Simulation summary

crystal	case	method	remark	formation energy ΔE$_f$ with respect to solid rhodium and gaseous CH$_4$, H$_2$O and H$_2$ [eV]
Rh(CH3C(O)CHC(CH2)O)(acac) adsorbed on Rh(100)	acac: acetylacetonate	rev-vdW-DF2	this method missed its lab check	8.51